w-AlN, pair made of zinc on the aluminum site and magnesium on the aluminum site (ZnAl–MgAl), charge -1, spin 1/2, about Cs symmetry, nucleus: N with 4 Al at 1.88 to 1.90 Å, 2.95 Å from the atom with the most spin, mean of 2 alike by r²SCAN on HSE06 geometries (remark: the sign means little, as η is near 1) -> ¹⁴N NQCC 0.11 MHz
h-BN, pair made of a missing nitrogen atom and silicon on the boron site (VN–SiB), at the measured lattice, charge +1, spin 1/2, about C2 symmetry, nucleus: N with 3 B at 1.41 to 1.45 Å, 1.41 Å from the atom with the most spin, mean of 2 alike by r²SCAN on HSE06 geometries -> ¹⁴N NQCC -0.33 MHz, local spin population from Voronoi analysis 0.031 electrons